Calculations on YMg2 (#227) with DFT (r2SCAN) yield a net magnetic moment μ of 0.00 Bohr magnetons per atom.
Calculations on CuInSiO4 (#82) with DFT (r2SCAN) yield a net magnetic moment μ of 0.00 Bohr magnetons per atom.
Calculations on Ba2BiPtO6 (#225) with DFT (r2SCAN) yield a net magnetic moment μ of 0.06 Bohr magnetons per atom.
Calculations on TaTe4 (#130) with r2SCAN+rVV10 yield a net magnetic moment μ of 0.00 Bohr magnetons per atom.
Calculations on Ti2SnSb3 (#42) with DFT (r2SCAN) yield a net magnetic moment μ of 0.00 Bohr magnetons per atom.
Calculations on YZr2S4 (#12) with DFT (r2SCAN) yield a net magnetic moment μ of 0.00 Bohr magnetons per atom.
With DFT (r2SCAN), we obtain for rutile-type RuO2 a net magnetic moment μ of 0.00 Bohr magnetons per atom.
With DFT (r2SCAN), we obtain for Mg3Br5F (#157) a net magnetic moment μ of 0.00 Bohr magnetons per atom.
Calculations on HfTi2Se3S3 (#146) with r2SCAN+D4 yield a net magnetic moment μ of 0.00 Bohr magnetons per atom.
With hybrid DFT (HSE06), we obtain for BeGeN2 (#65) a net magnetic moment μ of 0.00 Bohr magnetons per atom.
Calculations on Hg4Zn2N (P-3m1) with DFT (r2SCAN) yield a net magnetic moment μ of 0.00 Bohr magnetons per atom.
Calculations on SrHgSiS4 (#40) with r2SCAN+rVV10 yield a net magnetic moment μ of 0.00 Bohr magnetons per atom.
Calculations on MoAlSi (Fdd2) with DFT (r2SCAN) yield a net magnetic moment μ of 0.00 Bohr magnetons per atom.
Calculations on CaZn3 (#194) with DFT-PBE yield a net magnetic moment μ of 0.00 Bohr magnetons per atom.
With r2SCAN+rVV10, we obtain for K4PdAuH8 (C2/m) a net magnetic moment μ of 0.00 Bohr magnetons per atom.
Calculations on CdCN2 (#119) with DFT (r2SCAN) yield a net magnetic moment μ of 0.00 Bohr magnetons per atom.
Calculations on CsAs3O5 (#14) with r2SCAN+rVV10 yield a net magnetic moment μ of 0.00 Bohr magnetons per atom.
Calculations on Pb2SiO4 (R3) with DFT (r2SCAN) yield a net magnetic moment μ of 0.00 Bohr magnetons per atom.
With r2SCAN+rVV10, we obtain for Ba2NiIrBr (P-6m2) a net magnetic moment μ of 0.00 Bohr magnetons per atom.
Calculations on LiW2O6 (Immm) with DFT (r2SCAN) yield a net magnetic moment μ of 0.00 Bohr magnetons per atom.
Calculations on Lu2RuIn (#123) with DFT (r2SCAN) yield a net magnetic moment μ of 0.00 Bohr magnetons per atom.
Calculations on YZn2 (#74) with DFT-PBEsol yield a net magnetic moment μ of 0.00 Bohr magnetons per atom.
With DFT (r2SCAN), we obtain for NdPdTl (#189) (remark: 4f moments left out) a net magnetic moment μ of 0.00 Bohr magnetons per atom.
With r2SCAN+rVV10, we obtain for Hf2NCl2 (P-3m1) a net magnetic moment μ of 0.00 Bohr magnetons per atom.
Calculations on KInO (C2/m) with r2SCAN+rVV10 yield a net magnetic moment μ of 0.00 Bohr magnetons per atom.
Calculations on RbPt3B (#191) with DFT (r2SCAN) yield a net magnetic moment μ of 0.00 Bohr magnetons per atom.
Calculations on Sb4(AsO4)3(PO4) (#11) with DFT (r2SCAN) yield a net magnetic moment μ of 0.00 Bohr magnetons per atom.
Calculations on WOBrCl (C2/m) with r2SCAN+rVV10 yield a net magnetic moment μ of 0.00 Bohr magnetons per atom.
Calculations on Cs2Rb2MoO5 (#5) with DFT (r2SCAN) yield a net magnetic moment μ of 0.00 Bohr magnetons per atom.
With DFT (r2SCAN), we obtain for Cs2YAcS4 (#166) a net magnetic moment μ of 0.00 Bohr magnetons per atom.
Calculations on Hf2ZrS (#187) with DFT (r2SCAN) yield a net magnetic moment μ of 0.00 Bohr magnetons per atom.
With DFT (r2SCAN), we obtain for Rb3Ta(O2)4 (#121) a net magnetic moment μ of 0.00 Bohr magnetons per atom.